Simulation summary

Ag2MgSiSe3S (space group No. 7), neutral sulfur vacancy defect, in the sulfur-rich limit by r²SCAN => defect formation enthalpy ΔH_f 2.7 eV
Sc6AuZn5 (space group No. 65), neutral scandium vacancy defect, in the scandium-rich limit by r²SCAN => defect formation enthalpy ΔH_f 2.2 eV
Sc4MgRh (space group No. 216), neutral scandium vacancy defect, in the scandium-rich limit by r²SCAN => defect formation enthalpy ΔH_f 1.8 eV
Cu2MgGeSe4 (space group No. 31), neutral selenium vacancy defect, in the selenium-rich limit by r²SCAN => defect formation enthalpy ΔH_f 2.2 eV
Sr2CdWO6 (space group No. 14), neutral oxygen vacancy defect, in the oxygen-rich limit by r²SCAN => defect formation enthalpy ΔH_f 5.0 eV
Ba5Ga6O14 (space group No. 36), neutral oxygen vacancy defect, in the oxygen-rich limit by r²SCAN => defect formation enthalpy ΔH_f 4.2 eV
Cs2Ag2SnTe4 (space group C222), neutral Ag vacancy, Ag-rich by r2SCAN+rVV10 => defect formation enthalpy ΔH_f 0.5 eV
Zr3AlN (space group No. 63), neutral nitrogen vacancy defect, in the nitrogen-rich limit by r²SCAN => defect formation enthalpy ΔH_f 4.9 eV
MgAg5Zn4 (space group No. 123), neutral zinc vacancy defect, in the zinc-rich limit by r²SCAN => defect formation enthalpy ΔH_f 0.6 eV
K2TiO3 (space group No. 62), neutral oxygen vacancy defect, in the oxygen-rich limit by r2SCAN+rVV10 => defect formation enthalpy ΔH_f 5.9 eV
Ce3Pd6Sb5 (space group No. 59), neutral antimony vacancy defect, in the antimony-rich limit by r²SCAN => defect formation enthalpy ΔH_f 2.1 eV
InV2O5 (space group No. 63), neutral oxygen vacancy defect, in the oxygen-rich limit by r²SCAN => defect formation enthalpy ΔH_f 3.8 eV
Sc2SeS2 (space group No. 70), neutral sulfur vacancy defect, in the sulfur-rich limit by r²SCAN => defect formation enthalpy ΔH_f 4.0 eV
K6Si2O7 (space group P21/c), neutral Si vacancy, Si-rich by r²SCAN => defect formation enthalpy ΔH_f 12.1 eV
As2Te2S (space group No. 14), neutral sulfur vacancy defect, in the sulfur-rich limit by r2SCAN+rVV10 => defect formation enthalpy ΔH_f 1.5 eV
LaPdBi2 (space group No. 129), neutral lanthanum vacancy defect, in the lanthanum-rich limit by r2SCAN+rVV10 => defect formation enthalpy ΔH_f 3.9 eV